Q: What does r²SCAN+rVV10 give for amorphous AlN (remark: a learned potential made the glass)?
A: The electronic dielectric constant is 4.42 and the static dielectric constant is 10.5.

Task: estimate the r²SCAN+rVV10 result for amorphous Al36Na31Si17Zr16 oxide (remark: a learned potential made the glass; this method failed its lab check; its conductivities tend to be low).
Answer: Allen-Feldman thermal conductivity (600 K) 1.00 W/(m K)

Q: What does r²SCAN give for cobalt substituting for aluminum in lanthanum-aluminum-oxygen glass (20 at.% La, 20 at.% Al and 60 at.% O) (site-averaged) (remark: the same calculation in HSE06 failed its lab check; a learned potential made the glass)?
A: The transition level above valence band (+1/0) is 0.69 eV, the transition level above valence band (0/-1) is 1.80 eV and the transition level above valence band (-1/-2) is 3.57 eV.

Task: estimate the HSE06 result for Ga–Ge–Te glass (7 at.% Ga, 28 at.% Ge and 65 at.% Te) (remark: a learned potential made the glass).
Answer: calculated gap without tail states 1.276 eV

Task: estimate the r²SCAN+rVV10 result for Ge0.6Bi0.34Si0.06Ox glass (remark: a learned potential made the glass).
Answer: density 5.778 g/cm³, Young's modulus 52.826 GPa, mean coordination of the cations 4.605, mean bond length 1.972 Å and formation energy -1.701 eV/atom

Q: What does r²SCAN with HSE06's shift give for amorphous Hf50Y28Ti14Zr8 oxide (remark: a learned potential made the glass)?
A: The calculated Tauc gap is 4.469 eV and the refractive index at 633 nm is 2.123.

Q: What does r²SCAN+rVV10 give for amorphous Hf46Al26La15Zr13 oxynitride with 34% N (remark: a learned potential made the glass; this method failed its lab check; its conductivities tend to be low)?
A: The Allen-Feldman thermal conductivity (600 K) is 0.891 W/(m K).

Q: What does r²SCAN+rVV10 give for Ta0.72Ga0.17Hf0.11Ox glass (remark: a learned potential made the glass)?
A: The density is 7.37 g/cm³.

Q: What does r²SCAN+rVV10 give for Ge–Si–Te–Se glass (29 at.% Ge, 24 at.% Si, 31 at.% Te and 16 at.% Se) (remark: a learned potential made the glass; its conductivities tend to be high)?
A: The Cahill-Pohl minimum thermal conductivity at 300 K is 0.38 W/(m K), the Cahill-Pohl minimum thermal conductivity at high temperature is 0.39 W/(m K), the longitudinal speed of sound is 3.04 km/s and the transverse speed of sound is 1.74 km/s.

Task: estimate the r²SCAN+rVV10 result for Al0.5Si0.2Hf0.18La0.12Ox glass (remark: a learned potential made the glass).
Answer: electronic dielectric constant 3.24 and static dielectric constant 11.4

Q: What does r²SCAN+rVV10 give for amorphous Si78B12Al10 oxynitride with 16% N (remark: a learned potential made the glass)?
A: The density is 2.381 g/cm³, the Young's modulus is 86.794 GPa, the mean coordination of the cations is 3.852, the mean bond length is 1.633 Å and the formation energy is -2.562 eV/atom.

Q: What does r²SCAN+rVV10 give for arsenic-selenium-sulfur glass (10 at.% As, 60 at.% Se and 30 at.% S) (remark: a learned potential made the glass)?
A: The mean Born charge (As) is 1.55 e, the mean Born charge (S) is -0.40 e and the mean Born charge (Se) is -0.06 e.